Calculated properties

At the DFT (r2SCAN) level, the Mo-Pt compound MoPt₂ in Immm, #71 (at 8 GPa) shows a maximum distance from Mo to its first-shell neighbors of 2.770 Å and a volumetric strain of -2.523 %.

According to r2SCAN+rVV10, MoO₃-II (uniaxial [100] strain of +3%) has a maximum distance from Mo to its first-shell neighbors of 1.944 Å and a mean strain normal to the load axis of -0.769 %.

At the DFT (r2SCAN) level, calcium magnesium molybdenum oxide (Ca₃MgMo₄O₁₆) in C2, #5 ([001]–[010] shear strain: +1.5%) (remark: doubtful: a label or description may not fit the structure that was computed) shows a maximum distance from Mo to its first-shell neighbors of 2.209 Å.

At the DFT (r2SCAN) level, niobium vanadium molybdenum silicide (NbV₃Mo₂Si₂) in Pmm2, #25 (uniaxial [010] strain of +1%) shows a maximum distance from Mo to its first-shell neighbors of 2.948 Å and a mean strain normal to the load axis of -0.229 %.

According to DFT (r2SCAN), the Mo-Cu compound Mo₄Cu₃ in Fmmm, #69 (uniaxial [001] strain of +1.2%) has a maximum distance from Mo to its first-shell neighbors of 3.046 Å and a mean strain normal to the load axis of -0.386 %.

At the DFT (r2SCAN) level, the Mo-Ir-Co compound MoIr₂Co in Ama2, #40 (uniaxial [100] strain of +2%) shows a maximum distance from Mo to its first-shell neighbors of 2.750 Å and a mean strain normal to the load axis of -0.460 %.

According to DFT (r2SCAN), the Nb-Mo compound Nb₃Mo₁₃ in Amm2, #38 (at 20 GPa) has a maximum distance from Mo to its first-shell neighbors of 2.709 Å and a volumetric strain of -6.675 %.

According to r2SCAN+rVV10, molybdenum tungsten oxide (Mo₃WO₁₂) in Cm, #8 ((001) biaxial strain, ε = +1%) has a maximum distance from Mo to its first-shell neighbors of 2.183 Å and an εzz (z normal to the (001) plane) of -1.319 %.

At the DFT (r2SCAN) level, the Mo-W-Co-Ni compound MoWCo₄Ni₂ in Cmmm, #65 shows a maximum distance from Mo to its first-shell neighbors of 2.552 Å.

According to DFT (r2SCAN), the W-Mo compound W₃Mo₄ in Fmm2, #42 (at 4 GPa) has a maximum distance from Mo to its first-shell neighbors of 2.731 Å and a volumetric strain of -1.317 %.

According to DFT (r2SCAN), Ta5NbMo6 in Immm (-1.5% biaxial strain in the (100) plane) has a maximum distance from Mo to its first-shell neighbors of 2.811 Å and an εzz (z normal to the (100) plane) of 1.713 %.

According to DFT (PBEsol), MoAu4 in C2/m (+2% biaxial strain in the (010) plane) has a maximum distance from Mo to its first-shell neighbors of 2.892 Å and an εzz (z normal to the (010) plane) of -3.074 %.

At the DFT (r2SCAN) level, TaMoRuCo4Rh in Amm2 (-1.5% uniaxial strain along [100]) shows a maximum distance from Mo to its first-shell neighbors of 2.713 Å and a mean strain normal to the load axis of 0.390 %.

According to r2SCAN+rVV10, WMo2Te6 in C2/m (+1.2% biaxial strain in the (001) plane) has a maximum distance from Mo to its first-shell neighbors of 3.117 Å and an εzz (z normal to the (001) plane) of -0.666 %.

At the DFT (r2SCAN) level, the Mo-W compound Mo₄W₅ in C2/m, #12 ((001) biaxial strain, ε = -1%) shows a maximum distance from Mo to its first-shell neighbors of 2.756 Å and an εzz (z normal to the (001) plane) of 0.787 %.

At the DFT (r2SCAN) level, the V-Cr-Mo-In compound V₆Cr₂Mo₃In in Immm, #71 shows a maximum distance from Mo to its first-shell neighbors of 3.057 Å.

At the r2SCAN+D3(BJ) level, WMoSSe₃ in P2₁/m, #11 (at 1 GPa) shows a maximum distance from Mo to its first-shell neighbors of 2.532 Å and a volumetric strain of -2.075 %.

At the r2SCAN+rVV10 level, WMo₃S₂Te₆ in Imm2, #44 shows a maximum distance from Mo to its first-shell neighbors of 2.739 Å.

According to DFT (r2SCAN), the Mo-Ru-Al compound MoRu₂Al₆ in Fmmm, #69 has a maximum distance from Mo to its first-shell neighbors of 3.192 Å.

According to DFT (r2SCAN), WMo3 in P2/m (-0.75% uniaxial strain along [001]) has a maximum distance from Mo to its first-shell neighbors of 2.748 Å and a mean strain normal to the load axis of 0.219 %.

According to DFT (r2SCAN), the Ti-Mo-Al compound Ti₃MoAl₂ in Cmmm, #65 ((100) biaxial strain, ε = +3%) has a maximum distance from Mo to its first-shell neighbors of 2.793 Å and an εzz (z normal to the (100) plane) of -1.877 %.

According to DFT (r2SCAN), the Mo-Ru-Co compound MoRuCo in Amm2, #38 ((001) biaxial strain, ε = +1%) has a maximum distance from Mo to its first-shell neighbors of 2.861 Å and an εzz (z normal to the (001) plane) of -0.791 %.

According to DFT (r2SCAN), Mo2IrPt5 in Amm2 has a maximum distance from Mo to its first-shell neighbors of 2.786 Å.

At the hybrid DFT (HSE06) level, wolframite-type NiMoO₄ (at 10 GPa) shows a maximum distance from Mo to its first-shell neighbors of 2.115 Å and a volumetric strain of -5.228 %.